{"formula": "monoclinic KTlCu2Br2Cl2", "sg": "C2", "xc": "HSE06 hybrid DFT", "average electron effective mass [m_0]": 0.95}
{"formula": "tetragonal PbSi4C5", "sg": "I-4", "xc": "DFT-LDA", "average electron effective mass [m_0]": 0.35}
{"formula": "Rb2CdGeS4", "sg": "I-4", "xc": "DFT-LDA", "average electron effective mass [m_0]": 0.32}
{"formula": "orthorhombic calcium trisulfide", "sg": "Aea2", "xc": "HSE06 hybrid DFT", "average electron effective mass [m_0]": 0.72}
{"formula": "tetragonal CsK4CuO2S", "sg": "P4/mmm", "xc": "MS-B86bl", "average electron effective mass [m_0]": 0.75}
{"formula": "BiAlSb2S6", "sg": "R3m", "xc": "rVV10", "average electron effective mass [m_0]": 0.23}
{"formula": "Ce2N2S", "sg": "P-3m1", "xc": "DFT (PBEsol)", "average electron effective mass [m_0]": 3.19}
{"formula": "triclinic Ga2Al2Te3SSe2", "sg": "P1", "xc": "HSE06 hybrid DFT", "average electron effective mass [m_0]": 0.31}
{"formula": "Hg2SnGeP4", "sg": "I-4", "xc": "HSE06 hybrid DFT", "average electron effective mass [m_0]": 0.05}
{"formula": "HfRuI2Br4", "sg": "C2/m", "xc": "vdW-DF", "remark": "doubtful", "average electron effective mass [m_0]": 1.00}
{"formula": "orthorhombic Al6P5As", "sg": "Pmm2", "xc": "DFT (PBEsol)", "average electron effective mass [m_0]": 0.31}
{"formula": "tetragonal Na2CdCl2Br2", "sg": "I4/mmm", "xc": "DFT (PBEsol)", "average electron effective mass [m_0]": 0.40}